Simulation summary

C2BrNO (space group P-1), at 4.5 GPa / LDA / calculated band gap: 2.3 eV
BaMgO2 (space group P4/nmm), at 12 GPa / HSE / calculated smallest direct gap: 4.470 eV
hexagonal Ti-Ir-Ni-Ga compound Ti3Ir2NiGa3 (space group P-62m, hexagonal) / LDA (remark: doubtful: it includes the strain energy of another functional's geometry) / energy of formation: -0.8 eV per atom
monoclinic Cd2Hg2S3Te (space group Pc, monoclinic) / GGA-PBEsol / calculated band gap: 0.2 eV
orthorhombic Cd3Hg2S4Te (space group Imm2, orthorhombic), at 4 GPa / r²SCAN (remark: without LO-TO splitting) / top optical phonon: 298 cm⁻¹
tetragonal Sc-Zr-Ag compound Sc2Zr2Ag (space group I4/mmm, tetragonal) / r²SCAN / lowest optical phonon at the zone centre (negative if imaginary): 80.37 cm⁻¹
monoclinic RuO4 (ruthenium oxide) (space group C2/c, monoclinic), at 3 GPa / r2SCAN+D3(BJ) / lowest optical phonon at the zone centre (negative if imaginary): 68.98 cm⁻¹
orthorhombic Mg-Sc-Zn-Ga compound MgScZnGa (space group Pmmm, orthorhombic) / HSE / volume: 18 Å³ per atom